First-principles data

PBEsol+DMFT run on orthorhombic Cu1 Ir1 Ni1 S4 (Imma), Al_{Ir}, 1 of 4 replaced finished: largest local d moment surviving at long times in the paramagnet = 0.128 μ_B, largest unscreened (instantaneous) d-shell local moment = 1.127 μ_B
PBEsol+DMFT run on (001) orthorhombic Ge6 Ta1 V2 surface (C222), thickness t = 13.2 Å finished: largest local d moment surviving at long times in the paramagnet = 1.533 μ_B, largest unscreened (instantaneous) d-shell local moment = 2.412 μ_B, quasiparticle mass enhancement 1/Z = 1.922
PBEsol+DMFT run on monoclinic Fe2 Li1 N3 Sr2 (C2/c) finished: largest local d moment surviving at long times in the paramagnet = 2.788 μ_B, largest unscreened (instantaneous) d-shell local moment = 3.014 μ_B
PBEsol+DMFT run on monoclinic Cr1 Mo1 P4 (Cm) finished: largest local d moment surviving at long times in the paramagnet = 0.195 μ_B, largest unscreened (instantaneous) d-shell local moment = 1.869 μ_B, quasiparticle mass enhancement 1/Z = 1.149
PBEsol+DMFT run on orthorhombic As3 La2 Ni1 Rh4 (C222), Ge_{As} (4-fold site), 1 of 9 replaced finished: largest local d moment surviving at long times in the paramagnet = 0.328 μ_B, largest unscreened (instantaneous) d-shell local moment = 1.220 μ_B
PBEsol+DMFT run on PbPdO2 (Imma), Ag substituting for Pd, 1 in 8 finished: largest local d moment surviving at long times in the paramagnet = 0.039 μ_B, largest unscreened (instantaneous) d-shell local moment = 0.878 μ_B
PBEsol+DMFT run on Fe5GaP (P4/mmm), Co substituting for Fe (12-fold site), 1 in 20 finished: largest local d moment surviving at long times in the paramagnet = 2.123 μ_B, largest unscreened (instantaneous) d-shell local moment = 2.479 μ_B
PBEsol+DMFT run on tetragonal Ge2 Mn1 Ni1 Sr1 (I-4m2), V_{Ni}⁰, 25-atom host supercell finished: largest local d moment surviving at long times in the paramagnet = 2.994 μ_B, largest unscreened (instantaneous) d-shell local moment = 3.281 μ_B